{"compound": "reaction Rh(cod)(Cp)* + H* → Rh(cod)* + CpH* on Rh(111) precovered with 5.1 H per nm²", "system": "1.57 nm² cell, cod: 1,5-cyclooctadiene", "method": "harmonic transition-state theory on optB88-vdW//rev-vdW-DF2", "remark": "the same calculation in rev-vdW-DF2 missed its lab check on clean surfaces' barriers; the path may rise further; a lower path may have been missed; only an estimate, as no saddle converged; may be too fast, as any rise to the separated fragments isn't counted", "log₁₀(k1/s⁻¹), forward step, per site with θ = 1 for each adsorbed reactant, T = 200 °C": 5.0, "log₁₀(k1/s⁻¹), forward step, per site with θ = 1 for each adsorbed reactant, T = 300 °C": 6.4, "log₁₀(k1/s⁻¹), forward step, per site with θ = 1 for each adsorbed reactant, T = 400 °C": 7.4}
{"compound": "reaction Ir(MeCp)(cod)* → Ir(cyclo[C(CH2)CHCHCHCH])(cod)* + H* on Ir(111) precovered with 0.6 (MeCp) per nm²", "system": "1.61 nm² cell, cod: 1,5-cyclooctadiene", "method": "harmonic transition-state theory on r2SCAN+rVV10//rev-vdW-DF2", "remark": "the same calculation in rev-vdW-DF2 missed its lab check on clean surfaces' barriers; may be too fast, as any rise to the separated fragments isn't counted", "log10 of the forward rate coefficient in s⁻¹ at 200 °C": 6.0, "log10 of the forward rate coefficient in s⁻¹ at 300 °C": 7.2, "log10 of the forward rate coefficient in s⁻¹ at 400 °C": 8.0}